The reaction MoO2Cl2 → MoOCl2* + O* at a full inhibitor layer of methanesulfonic acid (bound by MeSO3H → CH3SO3* + ½ H2; 5.9 per nm²) on bare Mo(110) (1.54 nm² cell) was studied in rev-vdW-DF2//r2SCAN+rVV10 (remark: not checked against measurements; an inhibitor lifts off the surface, over an unknown barrier; includes a rearrangement of the surface; the inhibitors move aside, over an unknown barrier; the top may be a constrained point on the way into the layer), where its E_TS − E(separated reactants) equals 0.65 eV and its increase in TS energy caused by the inhibitor, relative to the uninhibited surface, each at its best site equals 5.29 eV.
Within r2SCAN+rVV10, the reaction O-AlCl2* + NH3 → O-AlCl(NH2)* + HCl (co-reactant's ligand exchange; following O-H* + AlCl3 → O-AlCl2* + HCl; the grafted Al is bonded to one O and one OH of the surface) on hydroxylated (101) surface of α-cristobalite SiO2, 4.9 OH nm⁻², all single silanols (lateral cell area of 1.63 nm²) is found to have a d_Al-N (new bond, final state) of 1.82 Å and a d_H-O (new bond, final state) of 1.01 Å.